Calculations on the ligand transfer F* + Zn(C2H5)2 → C2H5* + ZnF(C2H5), which hands C2H5 to a top Al atom (originally bonded to 5 F) on (011̄2) surface of α-AlF₃ at its pentacoordinate site (surface area of 1.92 nm² per cell) with rev-vdW-DF2//r²SCAN+rVV10 (remark: not checked against measurements; the product has a lower form) yield a reaction energy (from the separated reactants to the separated products) of 1.63 eV and a desorption energy of the gaseous product of 1.99 eV.

Calculations on the Ge-vacancy pair (Ge_{Al}–Vac_{O}) in α-alumina (space group R3̄c, #167) (total spin moment of 1 μB in the 0 charge state and 0 μB in the -1 charge state) with DD-r²SCAN + one-dimensional multiphonon theory with HSE06 coupling (remark: depends on where the coupling is taken; such values missed their lab check badly, and real capture can be far faster) yield a direct multiphonon capture cross-section at 300 K (electron capture at charge 0) of 2.1e-18 cm².

Calculations on the Cd-S pair (Cd_{Ga}–S_{N}) in α-gallium nitride (charge +1, spin 1/2, about C1 symmetry, nucleus: Ga with 4 N at 1.94 Å, 1.94 Å from the atom with the most spin) with DD-PBE0 on HSE06 geometries yield a quadrupole coupling eQVzz/h of ⁶⁹Ga of 9.11 MHz and a net spin on the atom (in its Voronoi cell) of -0.004 electrons.

With RPBE, we obtain for Mg diffusion along the coincidence interface between Cu (111) and Ti (0001) (domain matching at 4:3 surface unit cells, 30° twist, Ti carrying strains of -0.6% and -0.6%) (remark: the same calculation in r2SCAN missed its lab check; an idealized interface; may depend on the cell's width) an activation energy in the easiest direction minus the bulk's of -0.15 eV and an activation energy in the easiest direction minus the bulk's, plus the segregation energy of -0.21 eV.

Calculations on an O vacancy with added H and OH near the interface of GeO2 on Ge(001) (a-GeO₂ side of interface 1, d = 0.4 Å) with HISS (remark: one site in one model; shallow levels aren't counted; a lower structure may be missing) yield a stable charge with the Fermi level at the VBM of Ge of 2 e and a stable charge with the Fermi level at the CBM of Ge of 0.00 e.

Calculations on an ordered monolayer of the amine C10H6F17N (R-NH2 → RNH2*, R = 1H,1H,2H,2H-perfluorodecyl) on bare CoSi2(111), ending in a Si-Co-Si trilayer (2.34 molecules per nm², 2 per cell) with BEEF-vdW on rev-vdW-DF2 geometries (remark: this kind of calculation missed its lab check; such changes were mostly too negative) yield a change in work function on coating of -1.49 eV.

With rev-vdW-DF2, we obtain for subsurface S_i in Nb(110) (1.6 S atoms/nm², lowest-energy site 2.15–4.3 Å below the surface) a largest displacement of a host atom of 0.75 Å and a strain energy of the host lattice of 2.28 eV.

Calculations on Si-O bond breaking by H₃PO₄(aq) in SiO₂ modeled as a SiF₃-OSiH₃ cluster (extra explicit waters: 2, etchant: 1 M, mechanism: associative, path: alternative to the lowest found) with ωB97M-V/SMD//B3LYP-D4 (remark: this method missed its lab check) yield a Gibbs energy barrier at 25 °C (largest rise from the reactants or any minimum reached first) of 51.4 kJ/mol.

With r²SCAN + harmonic transition-state theory, we obtain for a regular silicon–oxygen bond near the interface of SiO₂ on Si₀.₇₅Ge₀.₂₅(001) strained to silicon (0.6 Å into the Si0.75Ge0.25 from interface 1, total charge 0, reaction: Si-O + NH3 → Si-NH2 + H-O) (remark: one path at one site in one model; the bonds that change differ from those named; only H's modes are counted; no tunnelling; not checked against measurements) a kinetic isotope effect on the forward rate, hydrogen over deuterium (at 125 °C) of 4.1, a kinetic isotope effect on the forward rate, hydrogen over deuterium (at 400 °C) of 2.4, a kinetic isotope effect on the reverse rate, hydrogen over deuterium (at 125 °C) of 3.4 and a kinetic isotope effect on the reverse rate, hydrogen over deuterium (at 400 °C) of 2.3.

Calculations on an O atom (bonded to 3 In and 1 Ga at 2.10 to 2.24 Å) in a-In-Ga-O (cation ratio In:Ga = 2:1) (pristine structure from quench run 5) with LAK on r²SCAN geometries (remark: such values missed their lab check; a learned potential made the glass) yield a quadrupole coupling C_Q of ¹⁷O of 2.55 MHz.

With DD-PBE0 on HSE06 geometries, we obtain for Sr at the Ga position (Sr_{Ga}) in β-gallium oxide (charge +1, spin 1, on the Ga site with 6 O at a mean 2.00 Å, about Cs symmetry) (remark: a lower, rearranged state exists) a net spin on all the Ga atoms of -0.03 electrons, a net spin on all the O atoms of 2.01 electrons and a net spin on all the Sr atoms of 0.02 electrons.

With DFT (r2SCAN), we obtain for N at the O position (N_{O}) in hafnium oxide (HfO₂) (space group Pca2₁, #29) (O site with Hf coordination number 4 and average bond distance 2.18 Å, supercell moment 0 μB for charge +7, 1 μB for charge +6) (remark: it has rearranged away from the named sites; one charge is never the lowest (negative U); an unsure charge correction; a lower structure may be missing; from an extrapolated curve; such values missed their lab check) a relaxation energy (charge +7, from the geometry of charge +6) of 2.07 eV and a relaxation energy (charge +6, from the geometry of charge +7) of 4.34 eV.